{"formula": "Tl₃Hg₂ZnF₉", "sg": "P3̄m1", "xc": "DFT (r2SCAN)", "r2SCAN gap without SOC [eV]": 2.80}
{"formula": "Ta₂Co₃Rh₃", "sg": "Pmmm", "xc": "DFT (r2SCAN)", "net magnetic moment μ [Bohr magnetons per atom]": 0.4}